First-principles data

[HSE06] Al1 N1, defect pair of an O substitutional on N and a B substitutional on Al (ON–BAl), charge 0, spin 1/2, about Cs symmetry, nucleus: Al with 4 N at 1.87 to 1.90 Å, 4.82 Å from the atom with the most spin, mean of 2 alike (remark: the isotropic part lacks core polarization): aluminum-27 A-tensor principal value closest to zero = 15.0 MHz, ²⁷Al principal hyperfine constant Aii (middle in magnitude) = 15.0 MHz, largest-magnitude principal value of the ²⁷Al hyperfine tensor = 17.5 MHz